Task: estimate the DFT-PBEsol result for delta-TiH2 (space group Fm-3m).
Answer: density of states within about 0.4 eV of the Fermi level 0.458 states/eV per atom, elastic constant C11 127.6 GPa, elastic constant C12 164.8 GPa and elastic constant C44 -13.63 GPa

In the lab, CdTiO3 (R-3) shows a longitudinal speed of sound of 6.49 km/s (ilmenite structure, polycrystal) and a transverse speed of sound of 3.23 km/s (ilmenite structure, polycrystal).
Q: What does DFT-PBEsol give for ilmenite-type cadmium titanate?
A: The elastic constant C33 is 214.2 GPa, the elastic constant C44 is 39.28 GPa, the Poisson's ratio (Hill average) is 0.357, the longitudinal speed of sound in a polycrystal is 6.360 km/s, the transverse speed of sound in a polycrystal is 2.996 km/s and the elastic Debye temperature is 441.2 K.

Q: What does DFT-PBEsol give for In3STe2 (space group P-3m1)?
A: The volume is 27 Å³/atom.

Q: What does DFT-PBEsol give for CuAu-ordered GaP0.5As0.5?
A: The volume is 21 Å³/atom.